| Compound | System | Theory | Remark | TS energy referenced to the separated reactants, neutral dangling bond and gas-phase NH3 [eV] |
|---|---|---|---|---|
| Ge dangling bond backed by two Si and one Ge near the interface of SiO2 on relaxed Si0.25Ge0.75(001) | 1.4 Å into the Si0.25Ge0.75 from interface 1, total charge 0, reaction: Ge• + NH3 → Ge-NH2 + H | LC-ωPBE | one path at one site in one model; the bonds that change differ from those named; the released atom ends up bonded, not free; an end point may not be fully relaxed; not checked against measurements | 2.06 |